| formula | case | theory | remark | result |
|---|---|---|---|---|
| amorphous indium gallium oxide with an atomic In:Ga ratio of 3:1 | hydroxyl's H at an O vacancy holding two H (charge +2) | HSE06 on r²SCAN geometries | such values missed their lab check, which had only other elements; a learned potential made the glass; some sites include a lasting rearrangement of the glass | absolute ²H quadrupole coupling constant C_Q, averaged over 8 sites 0.230 MHz; minimum magnitude of the ²H quadrupolar coupling constant C_Q over 8 sites 0.152 MHz; max abs(C_Q) for ²H over 8 sites 0.291 MHz; 1σ spread in the magnitude of C_Q(²H) across 8 sites 0.049 MHz; magnitude of the ²H NQCC C_Q, 4-site average for O–H groups bound through O to 2 In and 1 Ga 0.245 MHz; mean magnitude of the nuclear quadrupole coupling constant C_Q of ²H over the 3 sites whose O is bonded to 3 In 0.215 MHz |
| In-Ga-Zn oxide (amorphous, 1:1:4 metal atomic ratio) | hydroxyl's H at an O vacancy holding two H (charge +2) | HSE06 on r²SCAN geometries | such values missed their lab check, which had only other elements; a learned potential made the glass; some sites aren't minima in HSE06 | absolute ²H quadrupole coupling constant C_Q, averaged over 6 sites 0.264 MHz; minimum magnitude of the ²H quadrupolar coupling constant C_Q over 6 sites 0.230 MHz; max abs(C_Q) for ²H over 6 sites 0.302 MHz; 1σ spread in the magnitude of C_Q(²H) across 6 sites 0.025 MHz |
| amorphous In-Ga-Zn oxide (In:Ga:Zn = 2:1:3) | H on metal at an O vacancy holding one H (charge -1; with two electrons trapped on metals) | HSE06 on r²SCAN geometries | such values missed their lab check, which had only other elements; a learned potential made the glass; most sites may ionize in a larger cell; some sites aren't minima in HSE06; some sites include a lasting rearrangement of the glass; most sites are probably less stable than at charge +1 | mean abs(C_Q) of ²H over 5 sites coordinated by 2 Zn 0.052 MHz |
| In-Ga-Zn oxide (amorphous, 5:1:3 metal atomic ratio) | H on metal at interstitial H (charge -1) | HSE06 on r²SCAN geometries | such values missed their lab check, which had only other elements; a learned potential made the glass; some sites include a lasting rearrangement of the glass; most sites probably have a lower form | absolute ²H quadrupole coupling constant C_Q, averaged over 24 sites 0.053 MHz; minimum magnitude of the ²H quadrupolar coupling constant C_Q over 24 sites 0.023 MHz; max abs(C_Q) for ²H over 24 sites 0.099 MHz; 1σ spread in the magnitude of C_Q(²H) across 24 sites 0.021 MHz; mean abs(C_Q) of ²H over 8 sites coordinated by 2 In 0.053 MHz; size of the quadrupole coupling C_Q of ²H, mean over the 8 sites where it's bonded to 1 In and 1 Zn 0.057 MHz |